Calculations on triclinic Y12Sn4SiS28 (P1) with r²SCAN+rVV10 yield an average volume per atom of 21.9 Å3/atom.
Calculations on rhombohedral As4SeS2 (R-3m) with r²SCAN+D4 yield a ρ of 4.77 g/cm³, an energy above the lowest-energy combination of other phases of 96 meV per atom and a density of states at the Fermi level of 0.01 per eV per atom.
With DFT-HSE06, we obtain for triclinic Sm3AuO6 (P-1) (remark: 4f levels left out) a computed direct band gap of 3.49 eV.
With DFT-r2SCAN, we obtain for tetragonal CaLa2S2F4 (I4/mmm) a ρ of 4.90 g/cm³, an energy above the lowest-energy combination of other phases of 5 meV per atom and a crystal binding energy relative to isolated atoms of 5.87 eV atom⁻¹.
Calculations on tetragonal La16FePd31B32C16 (I-42m) with DFT-PBEsol yield an average volume per atom of 13.0 Å3/atom.
Calculations on Mo2O4(P2O7) (Pnma) with r²SCAN+U yield a ρ of 3.36 g/cm³ and an energy above the lowest-energy combination of other phases of 19 meV per atom.
Calculations on tetragonal Ti4NiAg (P4/mmm) with r²SCAN+rVV10 yield an average volume per atom of 15.6 Å3/atom.
Calculations on tetragonal YAg16Al7B8O32 (I-4) with DFT-HSE06 yield a net spin moment of 0.00 μ_B/atom.
With DFT-r2SCAN, we obtain for tetragonal YRh4Ga3 (P4/mmm) a ΔEf of -0.80 eV atom⁻¹.
Calculations on monoclinic Cu3HgTe2 (C2/m) with r²SCAN+rVV10 yield a ρ of 7.98 g/cm³, an energy above the lowest-energy combination of other phases of 49 meV per atom, a crystal binding energy relative to isolated atoms of 3.06 eV atom⁻¹ and a density of states at the Fermi level of 0.29 per eV per atom.
With r²SCAN+rVV10, we obtain for a (001) slab of orthorhombic ZrTi2O (Cmmm) a WF of 3.79 eV.
With DFT-r2SCAN, we obtain for a (121) slab of orthorhombic Y3Pt4Si4 (Immm) a WF of 3.86 eV.